DFT results

At the r2SCAN level, Sc2Ir3Si4 (Cmce) shows a mean interband ε2 from 800 to 2500 nm of 32.